According to PET-OMat-S (machine-learned potential), Ga substituting for Ge in Ge3Si3N8 (R-3m) (1 in 6) has a substitution energy of 0.9 eV.

According to DFT-PBE, Al_Ge in Sn3Ge2SiN8 (Imm2) (sublattice concentration 1/4) has a substitution energy of -1.7 eV.